Simulation summary

- antiferrodistortive STO (001) surface, top layer TiO2, then SrO, from the bulk band edges: DFT-r2SCAN CBM depth below vacuum 4.33 eV; vs experiment: SrTiO3 (perovskite, Pm-3m): electron affinity = 4.1 eV